hexagonal Hf1 N8 Nb4 Zr3 (P-6m2, #187); PBE (remark: doubtful: it includes the strain energy of another functional's geometry); energy of mixing from ZrNbN2 and HfNbN2 in the P3m1 structure: 0.405 meV/atom